Calculated properties

SnMo2Se5 [P-1] | r2SCAN+rVV10 | density 6.48 g/cm³ | energy above competing phases 17 meV/atom | cohesive energy 4.29 eV/atom
Ta2V6Ru16ZnGe7 [Fm-3m] | DFT (r2SCAN) | density 10.83 g/cm³ | energy above competing phases -1 meV/atom | cohesive energy 5.84 eV/atom | states at Fermi level 0.15 per eV per atom